DFT results

Crystal  System  Method  Remark  Heaped or upright form energy, taken relative to the flat-lying form [eV]
a 6-atom Nb cluster on bare GaN(10-10)  unreacted with the surface  r2SCAN+rVV10  this method missed its lab check; a larger cell may hold a lower, longer shape; rests on an intact structure that is metastable against reacting with the surface; the program warned about an electronic state; the flat form isn't level  0.61
a 5-atom Ni cluster on bare RuO2(110)  unreacted with the surface  PBEsol  the same calculation in r2SCAN+rVV10 missed its lab check; the slab's magnetism may be an artefact  -0.64
a 5-atom Re cluster on Pt(111)  unreacted with the surface  r2SCAN+rVV10  this method missed its lab check; the program warned about an electronic state  -0.36
a 4-atom Al cluster on β-Si3N4(10-10) with 4.5 NH2 and 4.5 NH per nm²  unreacted with the surface  r2SCAN+rVV10  this method missed its lab check; may include a change of the surface itself  0.50
Ta_4 on clean NiAl(110)  not reacted with the substrate  r2SCAN+rVV10  this method missed its lab check  1.09
a 5-atom Nb cluster on Cu(100)  unreacted with the surface  r2SCAN+rVV10  this method missed its lab check  0.21
Sb_5 on clean ZrN(100)  not reacted with the substrate  r2SCAN+rVV10  this method missed its lab check; the program warned about an electronic state; the flat form isn't level  0.78
a 6-atom Mg cluster on monolayer MoSe2  unreacted with the surface  HSE06+D3(BJ)//r2SCAN+rVV10  the same calculation in r2SCAN+rVV10 missed its lab check; a larger cell may hold a lower, longer shape; rests on an intact structure that is metastable against reacting with the surface  0.29
a 4-atom Pd cluster on monolayer MoTe2  unreacted with the surface  HSE06+D3(BJ)//r2SCAN+rVV10  the same calculation in r2SCAN+rVV10 missed its lab check; rests on an intact structure that is metastable against reacting with the surface  0.28
Fe_3 supported on single-layer h-BN  not reacted with the substrate  rev-vdW-DF2  the same calculation in r2SCAN+rVV10 missed its lab check  0.17
a 4-atom Pd cluster on bare TaC(100)  unreacted with the surface  RPBE  the same calculation in r2SCAN+rVV10 missed its lab check  0.34
Fe_5 cluster adsorbed on Mo(110)  not reacted with the substrate  r2SCAN+rVV10  this method missed its lab check  1.18
Sn3 on S-deficient monolayer MoS₂ (freestanding, one S vacancy per 16 top S sites)  not reacted with the substrate  rev-vdW-DF2  the same calculation in r2SCAN+rVV10 missed its lab check; the flat form isn't level  0.36
a 5-atom Co cluster on bare Si(100), with buckled dimers (p(2×2))  unreacted with the surface  r2SCAN+rVV10  this method missed its lab check; an atom lies within the surface; rests on an intact structure that is metastable against reacting with the surface; the flat form isn't level  -0.71
a 2-atom Nb cluster on hydroxylated α-Al2O3(0001), with 15.3 bridging OH per nm²  unreacted with the surface  HSE06+D3(BJ)//r2SCAN+rVV10  the same calculation in r2SCAN+rVV10 missed its lab check; may include a change of the surface itself; rests on an intact structure that is metastable against reacting with the surface  0.39
5-atom Mg cluster on clean beta-phase Mo₂N(001)  not reacted with the substrate  PBEsol  the same calculation in r2SCAN+rVV10 missed its lab check; a larger cell may hold a lower, longer shape  1.17